crystal, space group, functional, result
KAgYBr6, C2, r2SCAN+rVV10 shifted to the HSE06 gap, refractive index at 589 nm (along b) 1.72; refractive index at 589 nm (at 16° from a) 1.71; refractive index at 589 nm (at 21° from c) 2.07
orthorhombic HoErAg2Se4, No. 35, r2SCAN, electron density of states mass 0.45 m_e; effective density of conduction states at 300 K 7.6e+18 per cm³; distance to the next conduction band 0.21 eV; hole mass 0.57 m_e; hole density of states mass 0.56 m_e; effective density of valence states at 300 K 1e+19 per cm³
trigonal MgRhTeO6, No. 163, HSE06, calculated band gap 0.71 eV
RbK3Cu2As2, Pm, r2SCAN+rVV10, "electrons per atom (filled shells, Rb 4p) 6.0; band centre from the valence band top (filled shells, Rb 4p) -12.12 eV; electrons per atom (filled shells, K 3p) 6.0; band centre from the valence band top (filled shells, K 3p) -14.88 eV; electrons per atom (filled shells, Cu 3d) 9.8; band centre from the valence band top (filled shells, Cu 3d) -1.99 eV"
orthorhombic BiGaO3, No. 62, r2SCAN, electron density of states mass 1.7 m_e; effective density of conduction states at 300 K 5.5e+19 per cm³; distance to the next conduction band 0.02 eV; hole mass 1.4 m_e; hole density of states mass 3.5 m_e; effective density of valence states at 300 K 1.6e+20 per cm³
ZrPd2, I4/mmm, r2SCAN, elastic constant (C11) 181 GPa; elastic constant (C12) 179 GPa; elastic constant (C13) 118 GPa; elastic constant (C33) 264 GPa; elastic constant (C44) 57.8 GPa; elastic constant (C66) 94.0 GPa
AgGa(SO4)2, C2/m, r2SCAN, mean Bader basin volume (Ag) 19.5 Å³; mean Bader basin volume (Ga) 6.7 Å³; mean Bader basin volume (S) 3.5 Å³; mean Bader basin volume (O) 14.1 Å³
trigonal Nb4V2Mo3, No. 164, r2SCAN, nearest neighbours (V–Mo) 2.66 Å; nearest neighbours (Nb–Mo) 2.73 Å
tetragonal InGa2I3, No. 139, r2SCAN+rVV10, electron effective mass 0.32 electron masses
orthorhombic Y3RhPd2, No. 65, r2SCAN, plasma frequency 5.39 eV; rms Fermi velocity 6.77 ×10⁵ m/s; resistivity times mean free path 11.8 ×10⁻¹⁶ Ω m²; lowest plasma frequency 5.26 eV; highest plasma frequency 5.56 eV; resistivity times mean free path along best axis 11.3 ×10⁻¹⁶ Ω m²
tetragonal LaRhIrAs2, No. 129, r2SCAN, bulk modulus 152 GPa
tetragonal Y2ScAs2, No. 127, r2SCAN, interband ε2 (0.5 eV) 19; interband ε2 (0.75 eV) 11; interband ε2 (1 eV) 14; interband ε2 (1.25 eV) 13; interband ε2 (1.5 eV) 9.9; interband ε2 (2 eV) 13
monoclinic La3Zn4Si2, No. 12, r2SCAN, field gradient Vzz (Si) -1.78 ×10²¹ V/m²; field gradient's asymmetry (Si) 0.10
Ba3Pd4P4, C2/m, r2SCAN, nearest neighbours (P–P) 2.30 Å; nearest neighbours (Pd–P) 2.45 Å; nearest neighbours (Ba–Pd) 3.29 Å
hexagonal Mg2Ni12P7, No. 174, r2SCAN, states at the Fermi level per eV per atom of its element (Ni 3d) 0.72; states at the Fermi level per eV per atom of its element (P 3p) 0.50
LaYNi2Si2, P-3m1, r2SCAN, volume 19.3 Å³ per atom